First-principles data

HLE17 predicts that the (11-20) surface of NaF3 (space group R-3m) (3.7 Å film) has an ionization energy of 11.02 eV.

vdW-DF2 gives the (0 1 0) surface of Cd2ZnTe3 (space group Cc) (6.7 Å film) an ionization energy of 5.54 eV.

r2SCAN gives the (1 1 0) surface of rock-salt SrS (10.6 Å film) an ionization energy of 4.18 eV.

HSE06 gives a two-dimensional structure of rhombohedral CrCl3 (1 layer) an ionization energy of 8.50 eV.